Co1 In1 Zn1 Zr1 (space group F-43m), In<sub>Zn</sub><sup>×</sup>, 32 atoms per supercell by LDA -> density of states N(E) averaged over approximately E<sub>F</sub> ± 0.4 eV 0.422 states/eV per atom
CuIrCl6 (space group C2/m) by BEEF-vdW -> density of states N(E) averaged over approximately E<sub>F</sub> ± 0.4 eV 0.627 states/eV per atom, spin polarization around the Fermi energy -31.46 %, highest spin moment of any atom 0.469 Bohr magnetons
Fe2 Hf2 Zn1 (space group P4/mbm), V<sub>Zn</sub><sup>×</sup>, 30 atoms per supercell by HSE06 -> density of states N(E) averaged over approximately E<sub>F</sub> ± 0.4 eV 0.569 states/eV per atom, spin polarization around the Fermi energy 14.81 %, net spin magnetization integrated over the cell 25.88 Bohr magnetons, highest spin moment of any atom 2.779 Bohr magnetons
L21 NbCo<sub>2</sub>Al, Cu<sub>Co</sub>, dopant: Cu, 6.25% by r²SCAN+rVV10 -> density of states N(E) averaged over approximately E<sub>F</sub> ± 0.4 eV 0.273 states/eV per atom, spin polarization around the Fermi energy 33.86 %, net spin magnetization integrated over the cell 16.35 Bohr magnetons, highest spin moment of any atom 1.284 Bohr magnetons
Al4 Cu1 Ni2 (space group Cm) by AM05 -> density of states N(E) averaged over approximately E<sub>F</sub> ± 0.4 eV 0.420 states/eV per atom
gamma2-Mn5Al8 (space group R3m) by PBEsol -> density of states N(E) averaged over approximately E<sub>F</sub> ± 0.4 eV 0.689 states/eV per atom
Bi2 Ni1 (space group Pa-3), Pb<sub>Bi</sub>, on 1 of 16 sublattice sites by r2SCAN -> density of states N(E) averaged over approximately E<sub>F</sub> ± 0.4 eV 0.515 states/eV per atom
Al1 Fe2 Mn1 (space group Fm-3m) by r²SCAN+rVV10 (remark: not the ground state) -> density of states N(E) averaged over approximately E<sub>F</sub> ± 0.4 eV 0.958 states/eV per atom, spin polarization around the Fermi energy -43.37 %, highest spin moment of any atom 2.693 Bohr magnetons
Ag1 N1 Ti2 Zr1 (space group P4/mmm), N<sub>i</sub><sup>×</sup>, 30 atoms per supercell by HSEsol -> density of states N(E) averaged over approximately E<sub>F</sub> ± 0.4 eV 0.437 states/eV per atom
Bi1 Ca2 Sb1 (space group R3m), V<sub>Ca</sub><sup>×</sup> (site 2 of 2), 32 atoms per supercell by HSE06 -> density of states N(E) averaged over approximately E<sub>F</sub> ± 0.4 eV 0.189 states/eV per atom
PtPd3Se8 (space group C2/m) by HSE06+D3(BJ) -> density of states N(E) averaged over approximately E<sub>F</sub> ± 0.4 eV 0.249 states/eV per atom
Se6 Ti2 V1 (space group C2/m) by r²SCAN+D3(BJ) -> density of states N(E) averaged over approximately E<sub>F</sub> ± 0.4 eV 0.359 states/eV per atom, spin polarization around the Fermi energy 55.49 %, G<sub>VRH</sub> 17.70 GPa, Hill-averaged Young's modulus 45.77 GPa, highest spin moment of any atom 1.407 Bohr magnetons, Poisson's ratio (Voigt–Reuss–Hill average) 0.292
Al3 Cu1 Ti2 (space group R-3m), Ti<sub>Cu</sub><sup>×</sup>, 48 atoms per supercell by BEEF-vdW -> density of states N(E) averaged over approximately E<sub>F</sub> ± 0.4 eV 0.894 states/eV per atom
β-ZrSi (space group Cmcm), Cd<sub>Zr</sub>, dopant: Cd, 12.5% by vdW-DF2 -> density of states N(E) averaged over approximately E<sub>F</sub> ± 0.4 eV 0.464 states/eV per atom
B2 TiRu (space group Pm-3m), Nb<sub>Ru</sub>, on 1 of 16 sublattice sites by r²SCAN+D3(BJ)-ATM+SOC -> density of states N(E) averaged over approximately E<sub>F</sub> ± 0.4 eV 0.414 states/eV per atom
Mo1 N6 Nb2 Zr3 (space group P-6m2) by r²SCAN+SOC -> density of states N(E) averaged over approximately E<sub>F</sub> ± 0.4 eV 0.433 states/eV per atom
Pt2Pd9Cu (space group P4/mmm) by PBEsol -> density of states N(E) averaged over approximately E<sub>F</sub> ± 0.4 eV 1.496 states/eV per atom, G<sub>VRH</sub> 62.28 GPa, Hill-averaged Young's modulus 170.4 GPa, elastic tensor component C<sub>11</sub> 267.7 GPa, elastic tensor component C<sub>12</sub> 190.0 GPa, elastic tensor component C<sub>13</sub> 189.8 GPa
Al6 Ni5 Pt1 (space group P4/mmm) by v2-sregTM -> density of states N(E) averaged over approximately E<sub>F</sub> ± 0.4 eV 0.422 states/eV per atom
Hf1 Se8 Te2 Ti4 (space group P-3m1), Al<sub>Ti</sub> (site 1 of 2), on 1 of 12 sublattice sites by LDA -> density of states N(E) averaged over approximately E<sub>F</sub> ± 0.4 eV 0.401 states/eV per atom
Ge2 Pd2 Pt1 Si1 Ti3 (space group Amm2) by PBEsol (remark: doubtful: the average over energy may be far from the value at the Fermi level itself, and can even change the other way) -> density of states N(E) averaged over approximately E<sub>F</sub> ± 0.4 eV 0.648 states/eV per atom
Nb1 Rh2 Ru4 Ta1 (space group Pmm2), V<sub>Nb</sub><sup>×</sup>, 32 atoms per supercell by PBEsol -> density of states N(E) averaged over approximately E<sub>F</sub> ± 0.4 eV 1.045 states/eV per atom
Ti2PtPd (space group Cmmm), Au substituting for Pd, 1 in 8 by r²SCAN+SOC -> density of states N(E) averaged over approximately E<sub>F</sub> ± 0.4 eV 1.055 states/eV per atom
La2PtCu3 (space group Fmmm) by HISS -> density of states N(E) averaged over approximately E<sub>F</sub> ± 0.4 eV 0.491 states/eV per atom
Ni4 Pd4 Pt1 (space group I4/mmm), V<sub>Ni</sub><sup>×</sup>, 27 atoms per supercell by r2SCAN -> density of states N(E) averaged over approximately E<sub>F</sub> ± 0.4 eV 0.981 states/eV per atom, spin polarization around the Fermi energy -65.68 %, net spin magnetization integrated over the cell 15.77 Bohr magnetons, highest spin moment of any atom 1.116 Bohr magnetons